First-principles data

r²SCAN gives Al₄Ga₄Zn [I4/mmm, no. 139] a density of 5.07 g/cm³.

r²SCAN predicts that Pt₅ScB [P4/mmm, no. 123] (remark: elastically unstable) has a density of 16.8 g/cm³.

r²SCAN+U gives FeMn₇Ca₃Sr₅O₂₄ [Cm, no. 8] a density of 5.31 g/cm³.

r²SCAN gives MgTi3 [P-6m2] a density of 3.78 g/cm³.

r²SCAN gives Al₂NbHf₃ [P3̄m1, no. 164] a density of 9.91 g/cm³.

r²SCAN gives PtCoV₂ [P4/mmm, no. 123] a density of 11.5 g/cm³.

r²SCAN predicts that ZnBaSiO₄ [P6₃, no. 173] has a density of 4.70 g/cm³.

r²SCAN gives In₂AuMg₂ [I4/mmm, no. 139] (remark: elastically unstable) a density of 7.32 g/cm³.

r²SCAN gives MnAg₄Se₄ [I4̄2m, no. 121] a density of 6.58 g/cm³.

r²SCAN+rVV10 predicts that NpSe [Fm-3m] has a density of 10.3 g/cm³.

r²SCAN gives Co₃Ta₃C [Fd3̄m, no. 227] a density of 13.4 g/cm³.

r²SCAN predicts that YBi12O20 [I23] has a density of 9.09 g/cm³.